First-principles data

crystal, symmetry, theory, remark, result
HoV6Sn6, P6/mmm, r²SCAN, -, colour parameter L* 73; CIELAB red-green coordinate a* 2; CIELAB yellow-blue coordinate b* 3; C*ab 3
orthorhombic Bi₃RbO₄Br₂, Amm2, r²SCAN, -, mean atomic volume 22 Å³/atom
orthorhombic Pd₂As, Amm2, r²SCAN, -, plasma frequency 5.19 eV; rms Fermi velocity ⟨v_F²⟩^(1/2) 5.63 ×10⁵ m/s; ρ0 × λ 11.6 ×10⁻¹⁶ Ω m²; smallest intraband plasma frequency 4.35 eV; Drude plasma energy (maximum over directions) 5.95 eV; ρλ product along the best axis 8.67 ×10⁻¹⁶ Ω m²
rhombohedral CsCrN₆H₁₈Cl₄O₈, R3̄, r2SCAN+U+rVV10, -, shear modulus μ 8.0 GPa; E 21.5 GPa; Poisson's ratio ν 0.34; mass density 2.26 g cm⁻³; B 21.8 GPa; universal anisotropy index (5G_V/GR + KV/KR − 6) 1.5
rhombohedral Ru₃HfBa₄O₁₂, R3̄m, r2SCAN+SOC, -, magneto-crystalline anisotropy energy density K_MCA -6.26 MJ/m³; magneto-crystalline anisotropy energy E_MCA -5.5 meV per magnetic atom
orthorhombic Al₃Nb₁₂Ta, Pmmm, r²SCAN, -, width of the hyperbolic region 0.00 eV; average imaginary part of the interband relative permittivity (800–2500 nm) 64
tetragonal ordered Cs₀.₅K₀.₅EuSb, P4mm, r2SCAN+rVV10, -, Eu magnetic moment 6.91 μ_B
rhombohedral Zn₁₅Mg₂Sc₂, R3̄m, r²SCAN, -, average imaginary part of the interband relative permittivity (800–2500 nm) 47
tetragonal Pu₂NaF₆, I4/mmm, r2SCAN+U, -, electric field gradient (EFG) Vzz at sodium nuclei 0.14 ×10²¹ V/m²; quadrupole asymmetry parameter for sodium 0.40; modulus of the sodium nuclear quadrupole coupling e²Qq/h 0.343 MHz; highest ν_NQR(Na) 0.176 MHz
monoclinic Ga₅Pt₂Sc₅, C2/m, r²SCAN, -, "optical dielectric constant (real part, 633 nm) 1.8; ε″(633 nm) 20"
orthorhombic CuYCaSeS₂, Cmcm, r²SCAN, -, me* 0.78 m_0
orthorhombic AuLa₆Si₂, Immm, r²SCAN, -, density of electronic states at εF 0.90 per eV per atom
monoclinic CrInF₆, C2/m, r2SCAN+U+rVV10, -, stiffness coefficient c44 12.1 GPa; stiffness coefficient c55 114 GPa; stiffness coefficient c66 10.7 GPa; stiffness coefficient c15 -36.7 GPa; stiffness coefficient c25 16.5 GPa; stiffness coefficient c35 -0.6 GPa
orthorhombic In₅Co₆Mn, Cmmm, r²SCAN, -, formation enthalpy 0.1 eV/atom
Sr6NiPt, P-31c, r²SCAN, -, plasma frequency 1.71 eV; rms Fermi velocity ⟨v_F²⟩^(1/2) 2.72 ×10⁵ m/s; ρ0 × λ 49.0 ×10⁻¹⁶ Ω m²; smallest intraband plasma frequency 1.67 eV; Drude plasma energy (maximum over directions) 1.81 eV; ρλ product along the best axis 43.1 ×10⁻¹⁶ Ω m²
rhombohedral AlIn₂Pd₄La, R3̄m, r²SCAN, -, colour parameter L* 78; CIELAB red-green coordinate a* 8; CIELAB yellow-blue coordinate b* 16; C*ab 18
Ni3ZnB2, C2/m, r²SCAN, -, avg. Bader vol. (Ni) 9.9 Å^3; avg. Bader vol. (Zn) 11.7 Å^3; avg. Bader vol. (B) 6.8 Å^3
vacancy-ordered double perovskite PdRb₂Br₆, -, r2SCAN+rVV10 shifted to the HSE06 gap, -, α at 589 nm (direct transitions only) 9.1 per μm; limiting efficiency of a 0.5-micrometre-thick solar cell based on the direct absorption spectrum 15.1 %
trigonal CaBa₂Po₃, P3̄m1, r2SCAN+rVV10, -, effective mass of conduction electrons within the a–b plane 0.37 m_0; effective mass of electrons along the crystallographic c axis 0.36 m_0
hexagonal In₃IrSc₃Si₂, P6̄2m, r²SCAN, "metallic, and in good metals electrons carry most of the heat", ratio of bulk to shear moduli (K/G) 1.69; vl 5.20 km/s; transverse speed of sound 2.99 km/s; mean sound speed 3.32 km/s; T_Debye 367 K; minimum lattice thermal conductivity 0.86 W/(m K)
tetragonal GaAsO₄, I4₁md, r²SCAN, -, effective mass of conduction electrons within the a–b plane 0.28 m_0; effective mass of electrons along the crystallographic c axis 0.26 m_0
rhombohedral VTl₃NaCl₆, R3̄m, r2SCAN+U+rVV10, -, avg. Bader charge (Na) 0.87 e; avg. Bader charge (Tl) 0.75 e; avg. Bader charge (V) 1.43 e; avg. Bader charge (Cl) -0.76 e
SrRh3Ge2, P6/mmm, r²SCAN, -, colour parameter L* 83; CIELAB red-green coordinate a* -2; CIELAB yellow-blue coordinate b* 13; C*ab 13
orthorhombic Cu₅SrAs₃, Cmcm, r²SCAN, -, formation enthalpy -0.3 eV/atom